Calculations on interstitial O in SrWO4 (P4/nbm) with r²SCAN with HSE06 band edges (remark: further charges may be stable) yield an emission width at 300 K (electron capture at charge -1) of 0.80 eV.
Calculations on a (110)-oriented orthorhombic TiP2S6 surface (Fdd2, no. 43) (P-terminated, with half a layer of S, 3 S and P beneath) with DFT (r2SCAN) yield a surface energy of 0.16 J/m².
Calculations on the (100) surface of SrVO2(PO4) (P21/c) (ending in O over O and VP, from the bulk band edges) with hybrid DFT (HSE06) yield an electron affinity of 5.30 eV.
Calculations on a neutral N vacancy in CaMg2N2 (P-3m1) (N-rich) with DFT (r2SCAN) yield a unrelaxed formation energy of 5.08 eV and a change of net moment of 1 μB.
With r²SCAN with HSE06 band edges, we obtain for Co_Mo in orthorhombic Y2Mo3O12 (Pba2, no. 32) (crystallographic site 4c, frac. coords. [0.2, 0.51, 0.09]) (remark: further charges may be stable) a transition level above valence band (+1/0) of 1.33 eV, a transition level below conduction band (+1/0) of 3.70 eV, a transition level above valence band (0/-1) of 2.11 eV, a transition level below conduction band (0/-1) of 2.93 eV, a transition level above valence band (-1/-2) of 3.07 eV and a transition level below conduction band (-1/-2) of 1.96 eV.
With hybrid DFT (HSE06), we obtain for P vacancy in Be2GeSiP4 (I-4) a transition level above valence band (+1/0) of 0.87 eV, a transition level below conduction band (+1/0) of 0.71 eV, a transition level above valence band (0/-1) of 1.43 eV and a transition level below conduction band (0/-1) of 0.15 eV.
Calculations on F_Se in tetragonal Ba3InSe4Br (I4/mcm, no. 140) with r²SCAN+rVV10 with HSE06 band edges (remark: further charges may be stable) yield an emission width at 300 K (hole capture at charge -1) of 0.50 eV.
Calculations on V_O in orthorhombic LaYO3 (on the 8d position, fractional coordinates 0.19, 0.57, 0.69) with r²SCAN with HSE06 band edges (remark: further charges may be stable) yield a transition level above valence band (-1/-2) of 5.48 eV and a transition level below conduction band (-1/-2) of 0.83 eV.